r2SCAN run on Ru in P63/mmc, interstitial C, most stable site, C next to 6 Ru finished: shortest C-Ru distance = 2.00 Å, distance of C from the nearest ideal Ru site = 1.89 Å